First-principles data

| compound | system | theory | remark | result |
|---|---|---|---|---|
| YB₂ (101̄1) [P6/mmm]/InTaO₄ (010) [P2/c] interface | - | r²SCAN+rVV10 | - | shortest distance across the interface 1.52 Å; interface dipole -0.33 eV |
| film of Ti (0001) on rhombohedral trifluoride-structured AlF₃ (101̄0) | - | r²SCAN+rVV10 with HSE06 band edges | the interface didn't stay intact | n-type Schottky barrier height 2.83 eV |
| In₀.₆₈₇₅Ga₀.₃₁₂₅As₀.₃₇₅P₀.₆₂₅/InP grown on InP(001) | - | HSE06+SOC | - | electron barrier from In₀.₆₈₇₅Ga₀.₃₁₂₅As₀.₃₇₅P₀.₆₂₅ into InP 0.119 eV; hole barrier from In₀.₆₈₇₅Ga₀.₃₁₂₅As₀.₃₇₅P₀.₆₂₅ into InP 0.229 eV; theoretical band gap of In₀.₆₈₇₅Ga₀.₃₁₂₅As₀.₃₇₅P₀.₆₂₅ 1.037 eV; theoretical band gap of InP 1.384 eV |
| interface between largely disordered Ca₃Mo and HfSiO₄, with 7 interfacial O atoms per nm² | - | r²SCAN | a learned potential made the glass; this method failed its lab check | effective gate work function φm,eff 3.470 eV |
| interface between largely disordered Tl₃Cr and Al₂O₃, with 4.5 interfacial O atoms per nm² | - | r²SCAN | a learned potential made the glass | workfunction of the detached gate metal 4.257 eV |
| amorphous Si0.9Al0.1O1.42N0.35 on GaN | - | dielectric-dependent PBE0 | a learned potential made the glass | theoretical band gap of the dielectric 7.219 eV |
| CdZnTe₂ (100) [P4̄m2] [zincblende (110)]/BaSrTi₂O₆ (100) [I4mm] [perovskite (110)] interface | - | r²SCAN+rVV10 | - | work per unit area to separate the interface into two free surfaces 0.66 J/m2; shortest distance across the interface 1.95 Å; interface dipole 1.11 eV |
| AlSb/In₀.₁₂₅Al₀.₈₇₅As₀.₃₇₅Sb₀.₆₂₅ grown on GaSb(001) | - | HSE06+SOC | - | electron barrier from AlSb into In₀.₁₂₅Al₀.₈₇₅As₀.₃₇₅Sb₀.₆₂₅ -0.165 eV; hole barrier from AlSb into In₀.₁₂₅Al₀.₈₇₅As₀.₃₇₅Sb₀.₆₂₅ 0.104 eV; theoretical band gap of AlSb 1.456 eV; theoretical band gap of In₀.₁₂₅Al₀.₈₇₅As₀.₃₇₅Sb₀.₆₂₅ 1.395 eV |
| RuSb₂ (010) [Pnnm]/KCl (100) [Fm3̄m] heterointerface | - | r²SCAN+rVV10 with HSE06 band edges | - | hole barrier from RuSb₂ into KCl 2.17 eV; electron barrier from KCl into RuSb₂ -3.90 eV |
| Pd₇Se₂ (001) [P2₁/c]/LiI (100) [Fm3̄m] interface | - | r²SCAN+rVV10 | - | shortest distance across the interface 2.60 Å; interface dipole 0.85 eV |
| B₀.₆Si₀.₄O₁.₂₄N₀.₃₁/4H-SiC heterojunction | - | r²SCAN with hybrid band edges | a learned potential made the glass; this method failed a lab check: barrier for electrons | conduction band offset (CBO, B₀.₆Si₀.₄O₁.₂₄N₀.₃₁ relative to 4H-SiC) 3.29 eV |
| Sb replacing Si at the interface between Si(001) and SiO₂, dimer interface model | impurity sheet density 1.69×10¹⁴ cm⁻² | HSE | a nearly equal site gives another shift; energies inside the oxide are probably several eV too high; an idealized interface; this method failed its lab check | relative energy E_rel on an interior Si lattice site (main interface site taken as zero) -0.01 eV; ΔE (substituting for Si in Si atomic layer 3, relative to the main interface site) 0.03 eV; energy at the substitutional site in the second Si atomic layer relative to the main interface site 0.00 eV; energy difference ΔE (Si site in the bulk-like region of SiO₂ minus main interfacial site) 5.38 eV |